Q: What does r²SCAN give for Al₃Ba₃N₅ (No. 2)?
A: The bulk modulus is 102 GPa.

Q: What does r²SCAN give for Al₂GaNi₃ (No. 123)?
A: The bulk modulus is 178 GPa.

Q: What does r²SCAN give for Tm2Ni2Al (Immm)?
A: The bulk modulus is 104 GPa.

Task: estimate the r²SCAN result for Ni₉NbGe₂ (No. 123).
Answer: bulk modulus 218 GPa

Task: estimate the r²SCAN result for SnIn₁₅O₂₄ (No. 5).
Answer: bulk modulus 167 GPa

Q: What does r²SCAN+rVV10 give for MoO₂Cl₂·H₂O (No. 31)?
A: The bulk modulus is 25 GPa.

Task: estimate the r²SCAN+rVV10 result for ordered GaSb₀.₇₅As₀.₂₅ (No. 121).
Answer: bulk modulus 60 GPa

Q: What does r²SCAN give for GaAg₂Ca₄ (No. 166)?
A: The bulk modulus is 32 GPa.

Q: What does r²SCAN give for Zr₂Ba₂O₅ (No. 74)?
A: The bulk modulus is 121 GPa.

Task: estimate the r²SCAN result for LaMn2GeC (Cmcm).
Answer: bulk modulus 87 GPa

Q: What does r²SCAN give for Hg₃O₆S (No. 144)?
A: The bulk modulus is 57 GPa.

Task: estimate the r²SCAN result for La₃CO₂ (No. 71).
Answer: bulk modulus 117 GPa

Q: What does r²SCAN give for HfSrSi₃O₉ (No. 188)?
A: The bulk modulus is 114 GPa.

Q: What does r²SCAN give for NiZrAs (No. 187)?
A: The bulk modulus is 162 GPa.

Q: What does r²SCAN+U give for MnTa₃P₆O₂₄ (No. 1)?
A: The bulk modulus is 62 GPa.

Q: What does r²SCAN give for Tl₂Zn(H₂P₂O₇)₂·2H₂O (No. 2)?
A: The bulk modulus is 24 GPa.

Task: estimate the r²SCAN result for Cu₆Ba₂P₃ (No. 189).
Answer: bulk modulus 49 GPa

Task: estimate the r²SCAN result for Ga₂Ru₂La₂C (No. 12).
Answer: bulk modulus 79 GPa

Task: estimate the r²SCAN result for Pr5C2Cl9 (P-1).
Answer: bulk modulus 39 GPa

Q: What does r²SCAN give for In₅La₄Ba (No. 123)?
A: The bulk modulus is 44 GPa.

Q: What does r²SCAN give for Y₂LaSi₄ (No. 71)?
A: The bulk modulus is 92 GPa.

Task: estimate the r²SCAN+U result for V₂MgO₂F₆ (No. 1).
Answer: bulk modulus 37 GPa

Q: What does r²SCAN give for PtRhFe₂ (No. 65)?
A: The bulk modulus is 215 GPa.

Q: What does r²SCAN give for Ga₂Zn₄Sr₃ (No. 12)?
A: The bulk modulus is 43 GPa.